Ba₂PdAuP₂ (P6̄m2), pressurized to 2 GPa by rev-vdW-DF2 (remark: doubtful: the average over energy may be far from the value at the Fermi level itself, and can even change the other way) → density of states N(E) averaged over approximately E_F ± 0.2 eV 0.219 states/eV per atom